DFT results

According to r²SCAN, a Pb_Si center (site 4 of 4) in Sn3Si4Ge7 (#44) (1 in 8) has a substitution energy of 0.51 eV.

According to vdW-DF-C09, a Ga_Zn center (site 3 of 3) in ordered Hg0.4Zn0.6S (#8) (1 in 9) (remark: doubtful: it includes the strain energy of another functional's geometry) has a substitution energy of 0.89 eV.